Q: What does HSE06 give for the VPd2Ag (110) surface in P4/mmm, tetragonal (d_slab = 3.9 Å)?
A: The net magnetic moment is 0.71 μB per atom.

Task: estimate the HSE06 result for the Pt5Ni (010) surface in Cmmm, orthorhombic (d_slab = 5.8 Å).
Answer: net magnetic moment 0.38 μB per atom

Task: estimate the LDA result for the TbAgTe2 (100) surface in P-42_1m, tetragonal (d_slab = 3.5 Å) (remark: not the ground state).
Answer: net magnetic moment 1.50 μB per atom

Task: estimate the LDA result for the Ti5V3C2N2 (010) surface in Cm, monoclinic (d_slab = 6.8 Å).
Answer: net magnetic moment 0.12 μB per atom